Calculated properties

Q: What does DFT (LDA) give for Fe<sub>3</sub>RuC<sub>4</sub> (space group R3, no. 146) (remark: doubtful: the gap is so narrow that the bands may be inverted)?
A: The m<sub>e</sub>* is 1.26 m0.